r²SCAN molecular dynamics gives the recoil ejection of Ge from the surface of clean Si₀.₅Ge₀.₅(100)-p(2×2) surface with buckled dimers (kick along the outward normal to the Ge atom, which has 3 Ge-Si bonds to the surface and lies 0.05 Å below the highest atom, 1.22 nm² cell at 0 K, one trajectory after a recoil of 8.459 eV) a local moment μ_Ge (within atomic spheres, t = 115.92 fs) of 0.66 Bohr magnetons, a local moment μ_Ge (within atomic spheres, t = 147.72 fs) of 0.72 Bohr magnetons and a local moment μ_Ge (within atomic spheres, t = 179.51 fs) of 0.74 Bohr magnetons.